DFT results

| Formula | Space group | System | Theory | Remark | a_iso(¹⁴N) [MHz] | Axial part b of the ¹⁴N hyperfine interaction (A∥ = a_iso + 2b) [MHz] | ¹⁴N quadrupole coupling constant e²qQ/h [MHz] | Spin-up minus spin-down electron count in the atom's Voronoi cell [electrons] |
|---|---|---|---|---|---|---|---|---|
| wurtzite AlN | P63mc | Ti on Al's site next to Zr on Al's site, charge 0, spin 1, about Cs symmetry, nucleus: N with 2 Al at 1.83 Å, 1 Zr at 2.03 Å and 1 Ti at 2.10 Å, 2.1 Å from the atom with the most spin | PBEsol on HSE06 geometries | the ground state is unsure | -2.91 | -0.97 | -1.02 | 0.098 |